chalcopyrite cadmium tin arsenide, zirconium substitutional on tin (Zr_Sn), 25% Zr-doped by TM -> theoretical maximum bandgap in the neighbourhood of the Fermi energy 0.523 eV, theoretical gap between the highest occupied and lowest unoccupied levels 0.523 eV; vs measured: undoped CdSnAs2 (chalcopyrite, I-42d): band gap = 0.26 eV (298 K)